1. unsupported 8-cation-layer (101) slab cleaved from ferroelectric o-Hf$_{0.5}$Zr$_{0.5}$O$_{2}$ (Pca21), both faces modified, each with 1 × (2 Cl replacing one O) per 37 Å² cell, Hf and Zr occupying alternate planes, polar along c: r²SCAN+rVV10 (remark: not checked against measurements; it may have no barrier to the lower form; only metastable) mean bond length in cation layer 7 (counted from the polarization's positive face) 2.120 Å, mean bond length in cation layer 8 (counted from the polarization's positive face) 2.175 Å